DFT results

Sr$_{4}$NiPtCu$_{2}$P$_{4}$ (Imm2), ε$_{biax}$ = -1% in the (001) plane by PBEsol+DMFT -> largest lasting moment of a d shell in the paramagnet 0.096 μB, largest instantaneous moment of a d shell 0.928 μB, mass enhancement of the quasiparticles 1.135
ScAu$_{4}$ (I4/m), +2.4% uniaxial deformation along [110], cell otherwise fixed by GGA-PBEsol -> calculated band gap 0.00 eV
Al3As2Sb (I-4m2) by PET-OMat-S (machine-learned potential) -> elastic constant C44 43.85 GPa, Poisson's ratio (Hill average) 0.260, Vickers hardness (empirical estimate) 5.193 GPa, longitudinal speed of sound in a polycrystal 5.280 km/s, transverse speed of sound in a polycrystal 3.007 km/s, elastic Debye temperature 337.4 K
Ga$_{2}$AlBAs$_{4}$ (P$\bar{4}$2m) by GFN1-xTB (tight binding) -> lowest optical phonon at the zone centre (negative if imaginary) 56.04 cm⁻¹